| crystal | system | theory | remark | result |
|---|---|---|---|---|
| all-amorphous SiO₂-on-InGaZnO₄ stack | Sn on Ga's site with added H (charge +2; 3.1 Å into the amorphous InGaZnO4 from the interface; nearest its centre are O at 1.0 Å, H at 1.4 Å and Sn at 1.4 Å) in a stack | PBEsol on HSE06 geometries | atoms' shifts narrowly missed their lab check; one small model of the interface | defect-induced O 1s BE shift in the initial-state approximation (one atom, 3.1 Å from the defect center) 0.97 eV; initial-state contribution to the defect-induced O 1s binding-energy shift ΔEB, averaged over 2 atoms at a distance of 3.3 Å from the defect center 0.49 eV; defect-induced Zn 2p BE shift in the initial-state approximation (one atom, 3.4 Å from the defect center) 0.66 eV; defect-induced O 1s BE shift in the initial-state approximation (one atom, 3.4 Å from the defect center) 0.34 eV; defect-induced Ga 2p BE shift in the initial-state approximation (one atom, 3.4 Å from the defect center) 0.82 eV; defect-induced Zn 2p BE shift in the initial-state approximation (one atom, 3.5 Å from the defect center) 0.39 eV |
| F_O defect in a-In-Ga-Zn-O with a cation ratio of In:Ga:Zn = 1:3:6 | at an O site originally bonded to Ga at 1.82 Å, Zn at 1.87 Å, Zn at 1.94 Å, Fermi level at the conduction band minimum, against ½F2 and ½O2 | HSE06 hybrid DFT | a learned potential made the glass; not checked against measurements; one site in one model | charged-state formation energy (q = +1) -0.48 eV; charged-state formation energy (q = -1) 0.80 eV |